Within rev-vdW-DF2, CH₃N(CH₃)CH₂CN(CH)CH₃ on Al/Co-terminated CoAl(110) is found to have a net Bader charge of the adsorbate of -0.61 e, an adsorption-induced work function change at a coverage of one adsorbate per 0.91 nm² of -1.89 eV and a maximum harmonic vibrational wavenumber of the adsorbate of 3057 cm⁻¹. gaseous ZrCpBr2 (name: dibromo(cyclopentadienyl)zirconium) was studied in r²SCAN-D4//ωB97X-D3(BJ) (remark: not checked against measurements), where its ionisation energy (vertical) equals 6.88 eV, its AIE equals 6.84 eV and its EA_vert equals 0.82 eV. Within DD-PBE0 on HSE06 geometries, interstitial N next to interstitial N in monoclinic HfO2 in P21/c (charge -1, spin 1/2, about Ci symmetry, nucleus: Hf with 7 O at 2.09 to 2.35 Å and 2 N at 2.12 to 2.82 Å, 2.12 Å from the atom with the most spin, mean of 2 alike) is found to have a N↑ − N↓ in the atom's Voronoi cell of 0.070 electrons. An O atom (bonded to 3 Ga; 2.22 Å from the defect) at an O vacancy (charge 0; the missing O was bonded to 3 Ga; nearest metals Ga at 1.4 Å, Ga at 1.6 Å, Ga at 2.3 Å, Zn at 3.2 Å and Ga at 3.3 Å) in amorphous gallium zinc oxide with an atomic Ga:Zn ratio of 2:1 was studied in LAK on r²SCAN geometries (remark: such values missed their lab check; a learned potential made the glass), where its ¹⁷O quadrupole coupling C_Q (eQV_zz/h) equals 5.53 MHz.